First-principles data

At the HSE06 with spin–orbit coupling level, electrons in KAu(SO4)2 (C2/c) (remark: The electrons are so heavy that they may hop rather than move in bands, which the calculation assumes) shows a Seebeck coefficient (1e+18 cm⁻³ doping, 900 K) of -800 μV/K, a Seebeck coefficient (1e+19 cm⁻³ doping, 900 K) of -601 μV/K, a Seebeck coefficient (1e+20 cm⁻³ doping, 900 K) of -402 μV/K and a Seebeck coefficient (1e+21 cm⁻³ doping, 900 K) of -198 μV/K. At the DFT-r2SCAN level, Na2PtO2 (Immm, No. 71) shows an O rms displacement from equilibrium along a, ⟨u_a²⟩^(1/2), at 298 K of 0.078 Å, a root mean square displacement (RMSD) of O along the crystallographic b axis at 298 K of 0.105 Å and a √⟨u_c²⟩ of O at 298 K of 0.088 Å. According to r2SCAN with spin–orbit coupling, orthorhombic perovskite barium metaplumbate (remark: The undoped crystal's own electrons and holes change the coefficient by 10 μV/K or more up to 10¹⁸ per cm³ at 300 K, up to 10²⁰ at 600 K and up to 10²⁰ at 900 K, and the second set's often at heavier doping and lower temperature too. Those values, of which some even have their sign reversed, hang on the gap, and on giving electrons and holes the same relaxation time. r2SCAN usually makes a gap too narrow. HSE06 gives these bands a gap of 0.49 eV) has a ratio of c-axis electrical conductivity to relaxation time at 300 K without doping of 0.016 ×10¹⁸ per Ω m s, a ratio of c-axis electrical conductivity to relaxation time at 600 K without doping of 0.58 ×10¹⁸ per Ω m s and a ratio of c-axis electrical conductivity to relaxation time at 900 K without doping of 2.5 ×10¹⁸ per Ω m s. According to HSE06 with spin–orbit coupling, electrons in Al4GeS7 (Pmn2_1, No. 31) has a Seebeck coefficient (1e+18 cm⁻³ doping, 600 K) of -673 μV/K, a Seebeck coefficient (1e+19 cm⁻³ doping, 600 K) of -476 μV/K, a Seebeck coefficient (1e+20 cm⁻³ doping, 600 K) of -283 μV/K and a Seebeck coefficient (1e+21 cm⁻³ doping, 600 K) of -116 μV/K. According to DFT-r2SCAN, Sr3ZnPdO6 (R-3c, No. 167) has a mean on-site interatomic force constant (IFC) for Sr of 126 N/m, a mean on-site interatomic force constant (IFC) for Zn of 104 N/m, a mean on-site interatomic force constant (IFC) for Pd of 637 N/m and a mean on-site interatomic force constant (IFC) for O of 160 N/m. According to DFT-r2SCAN, Cu3PS4 (Pmn21) has a strongest infrared line wavenumber of 452 cm-1, an IR intensity of the most intense mode of 529 km/mol, a total IR intensity of 1593 km/mol and a largest ωLO among the polar modes of 505 cm-1. At the DFT-r2SCAN level, LaAg2Si2 (I4/mmm, No. 139) shows a plasma energy ħω_p along a of 4.4 eV and a plasma frequency ωp along c of 4.2 eV. According to DFT-r2SCAN, Gd4GeO8 (Pnma, No. 62) (at 600 K) has an intragrain lattice thermal conductivity along a for a grain size of 100 nm of 1.1 W m⁻¹ K⁻¹, a grain-interior phonon thermal conductivity parallel to b at 100 nm grain size of 1.6 W m⁻¹ K⁻¹ and a κL along c in a single 100 nm grain of 1.6 W m⁻¹ K⁻¹.